orthorhombic Sc5Bi (Cmmm)
functional: r2SCAN
magnetisation: 0.28 T
spin polarisation at Fermi level: 28 %